Calculated properties

- otherwise H-saturated Ge(001)(2×1), reaction SiHCl3(g) → SiCl3* + H* (dissociative adsorption) at the two atoms of one dimer (bare Ge and bare Ge), surface supercell of 2.56 nm²: r²SCAN+rVV10 (remark: this method missed its lab check on barriers) activation barrier (from the adsorbed state) 0.54 eV, transition-state energy (relative to the separated reactants) 0.14 eV, reverse barrier 2.04 eV, overall barrier (largest rise from any state to a later one) 0.54 eV
- amorphous SiO2 with 4.1 OH groups per square nanometer, reaction OH* + EtSH → SEt* + H2O (surface group's replacement), surface supercell of 1.45 nm²: transition-state theory on r²SCAN+rVV10 (remark: not checked against measurements; one patch of a glass that a learned potential made) log10 of the rate constant of crossing the barrier in s⁻¹ (from the adsorbed state, 300 °C) -3.5, log10 of the rate constant of crossing the barrier in s⁻¹ (from the adsorbed state, 400 °C) -1.3
- monoclinic InGaZnO4 [P2/m], Si_Ga-N_O, Ga and Zn ordered in rows, charge +2, on the O site with 2 Ga at 1.90 Å and 2 Zn at 1.99 to 2.34 Å, atom: N with 1 O at 1.59 Å, 1 Si at 1.74 Å, 1 Ga at 2.01 Å and 1 Zn at 2.06 Å, part of the defect: r²SCAN ΔSCF (remark: such values missed their lab check) core-level N 1s binding-energy shift (relative to N on O's site at charge -1) 3.99 eV, initial-state part of the N 1s shift (relative to N on O's site at charge -1) 3.62 eV, final-state (screening) part of the N 1s shift (relative to N on O's site at charge -1) 0.37 eV
- (0001) facet of hexagonal wurtzite ZnO hydroxylated to 5.6 bridging OH sites per nm², band of the rock of CH3 bonded to Si (mixed with the antisymmetric Si-C stretch of CH3 bonded to Si; the 3rd highest in wavenumber of 3 such; 2 modes per cell) at the reacting site after the step O-H* + SiMe3(NMe2) → O-SiMe3* + HNMe2, simulation cell of 1.1 nm²: GGA-PBEsol (remark: not checked against measurements; the slab has an unscreened polarization field; the product may have lower forms) infrared intensity (per cell, field normal to the surface) 0.1 km/mol
- Mg-doped wurtzite ZnO with Mg on 50% of cation sites, (0001) film, equibiaxial strain -2%, one SQS realization, cell contents Zn24Mg24O48: r²SCAN+rVV10 mean Bader charge of Zn 1.27 e, mean Bader charge of Mg 1.73 e, mean Bader charge of O -1.50 e
- gaseous Nb(NMe2)3, name: tris(dimethylamido)niobium: r²SCAN-D4//ωB97X-D3(BJ) electronic energy of the singlet relative to the triplet 0.33 eV
- gaseous ZrC17H34O6 in the saturated vapor over solid Zr2(C8H13O3)2(OiPr)6 (C8H13O3 has SMILES CC([O-])=CC(=O)OC(C)(C)C), molecular crystal, space group P-1, Z = 2 in the primitive cell: r²SCAN-D4//rev-vdW-DF2 (remark: the same calculation in rev-vdW-DF2 missed its lab check on differences between like compounds; melting and decomposition are ignored; this method overstates metal-organics' vapor pressures, on average over tenfold; a very soft mode may overstate the entropy and pressure) mole fraction (at the temperature where the vapor pressure is 1 Torr) 0.085
- a Si vacancy near the interface of SiO2 on Si(111), 0.9 Å into the Si from interface 1, at a site bonded to 1 O + 3 Si: HSE (remark: one site in one model) net spin moment (charge state -1) 1 μB, shortest distance across the vacancy, O-Si (charge state -1) 1.71 Å, largest Hirshfeld spin of one atom, on Si (charge state -1) 0.29 μB
- the gas-phase oxidative addition WCp2 + NH3 → WH(NH2)Cp2: transition-state theory with Eckart tunneling on ωB97M-V//ωB97X-D3(BJ) (remark: this method missed its lab check on rates; needs a change of spin, so may be far slower; may be far slower at low pressure; strong spin-orbit coupling is left out) log10 of the reaction probability per collision (100 °C, singlet path, high-pressure limit) -10.8, log10 of the reaction probability per collision (200 °C, singlet path, high-pressure limit) -9.6, log10 of the reaction probability per collision (300 °C, singlet path, high-pressure limit) -8.8, log10 of the reaction probability per collision (400 °C, singlet path, high-pressure limit) -8.2
- surface step CH3NCH2* + O* → CH3NCH* + OH* on the (111) face of copper: harmonic transition-state theory on RPBE//rev-vdW-DF2 (remark: a lower minimum lies just before the saddle) log10 of the forward rate constant in s⁻¹ (200 °C, per site at unit coverages) 4.2, log10 of the forward rate constant in s⁻¹ (300 °C, per site at unit coverages) 5.7, log10 of the forward rate constant in s⁻¹ (400 °C, per site at unit coverages) 6.7
- an isolated pair of neutral Ar and Ru atoms, lowest electronic state found, relative to the separate atoms: scalar-relativistic r²SCAN (remark: not checked against measurements) interaction energy (0.25 Å apart) 8451.2 eV, interaction energy (0.3 Å apart) 5605.8 eV, interaction energy (0.35 Å apart) 3888.4 eV, interaction energy (0.4 Å apart) 2701.1 eV, interaction energy (0.45 Å apart) 1934.1 eV, interaction energy (0.5 Å apart) 1425.2 eV
- As-terminated In0.5Ga0.5As(001)/Al2O3 heterostructure, model's 16 Al atoms bonded to five O in the amorphous Al2O3 in a stack: PBEsol on HSE06 geometries (remark: atoms' shifts narrowly missed their lab check; one small model of the interface; the alloy is an ordered stand-in; the frozen core made Al's shifts 12% off in test molecules) mean initial-state Al 2p binding-energy shift (relative to the mean line inside the amorphous Al2O3) -0.04 eV, lowest initial-state Al 2p binding-energy shift (relative to the mean line inside the amorphous Al2O3) -0.67 eV, highest initial-state Al 2p binding-energy shift (relative to the mean line inside the amorphous Al2O3) 0.67 eV
- shorted HfO2 FeCAP (Pca21 phase, (001) orientation) with CoAl(110) on both sides, 8-cation-layer monodomain film, abrupt interfaces, CsCl-type CoAl electrodes strained to match, cubic fluorite as the polarization reference: LDA on r²SCAN+rVV10 geometries (remark: the same calculation in r2SCAN+rVV10 missed its lab check; the electrode is strained by up to 7.3%; includes any change in the interface's bonding) change in the electron barrier on polarization switching (pointing away from the electrode minus toward it) -0.84 eV
- gas-phase reaction MoCl4(OH) → MoCl3(OH) + Cl: a collision-limit estimate on PBE0-D3(BJ) (remark: not checked against measurements) log10 of an upper bound on the high-pressure rate constant in s⁻¹ (200 °C) -6.7, log10 of an upper bound on the high-pressure rate constant in s⁻¹ (300 °C) -2.5, log10 of an upper bound on the high-pressure rate constant in s⁻¹ (400 °C) 0.4
- electron-attachment-induced CO loss from gas-phase Ru(CO)4 giving Ru(CO)3⁻: CCSD(T)//ωB97X-D3(BJ) (remark: not checked against measurements) thermochemical threshold energy at 0 K -0.12 eV
- reaction Ta((CH3)3CN)(N(CH3)2)3(NH)* → Ta((CH3)3CN)(N(CH3)2)3* + NH* on N-terminated ε-TaN(10-11): optB88-vdW//rev-vdW-DF2 (remark: the same calculation in rev-vdW-DF2 missed its lab check; the saddle has no imaginary mode on a rigid slab; the barrier may be too low, as DFT didn't follow the whole path) activation barrier from the adsorbed reactant 0.17 eV
- Au [Fm-3m], jump of one solute W atom into a neighboring Au vacancy, 2.92 Å jump with fractional vector 0, 0.5, 0.5: r²SCAN + a wind-force scattering model (remark: this method missed its lab check; the functionals differ widely; not relaxed in its magnetic state; may depend on the cell's size) electron-wind coefficient K, the wind's effective charge times the resistivity (negative if pushed along the electron flow) (current along the jump) -522 μΩ cm
- amorphous In-Ga oxide (In:Ga = 1:5), O atom (bonded to 1 In and 3 Ga; 2.96 Å from the defect) at interstitial H (charge -1; as a hydroxyl; nearest metals Ga at 2.5 Å, In at 2.5 Å, Ga at 2.5 Å, Ga at 2.8 Å and In at 2.9 Å): r²SCAN (remark: not checked against measurements; a learned potential made the glass; metals trap two of the electrons, and in HSE06 such forms are almost never as stable as charge +1; without the cell's charged background, about 0.2 eV higher per unit of positive charge; with the core hole its sign may differ) initial-state O 1s binding-energy shift (relative to its element's mean in the defect-free film) -0.48 eV, initial-state O 1s binding-energy shift (relative to the same atom without the defect) -0.12 eV
- clean p(2×2) Si(100) with tilted (buckled) surface dimers and adsorbed OH, molecular adsorption, coverage 0.85 nm⁻²: RPBE-D3//r²SCAN+rVV10 (remark: the same calculation in r2SCAN+rVV10 missed its lab check) adsorption energy (negative if bound) -4.12 eV
- AlH(CH3)Cl* dissociation into AlHCl* and CH3* on the Al/Ni-terminated NiAl(110) surface: optB88-vdW//rev-vdW-DF2 (remark: this method puts whole depositions too far uphill) reaction energy (each species adsorbed separately) 0.76 eV
- Rh adatom on porous free-standing graphene lacking one six-atom ring, the 6 dangling-bond edge atoms each capped by one F, TS for passing through the sheet: r²SCAN+rVV10 deformation energy of the sheet 2.73 eV
- dissociative ionization of gaseous CoOI2 by electron impact to give rearranged CoOI⁺, neutral I and 2 outgoing electrons: PBE0-D3(BJ)//ωB97X-D3(BJ) (remark: not checked against measurements; includes a large, rough spin-orbit shift; a ground state's spin is unsure; an electronic state is unsure) thermochemical threshold energy at 0 K 10.22 eV
- gaseous (diethylamino)silane (SiH3(NEt2)), Si atom (bonded to 3 H and N), isolated molecule: HSE06 ΔSCF on r²SCAN+rVV10 geometries core-level Si 2p3/2 binding energy (from the vacuum level, calibrated to one measured line) 106.57 eV, core-level Si 2p3/2 binding-energy shift (relative to Si bonded to 4 H in gaseous SiH4) -0.53 eV
- B-Nb2O5, Ta_i defect: HSE (remark: not converged with the cell's size; a lower state may be missing; spin-orbit coupling matters here, and is left out; less sure for a partly filled d or f shell; a charge may not be stable; the host's gap is unsure; the guest may have taken a host atom's site; this method missed its lab check) transition level above valence band (+2/+1) 3.62 eV, transition level below conduction band (+2/+1) 0.56 eV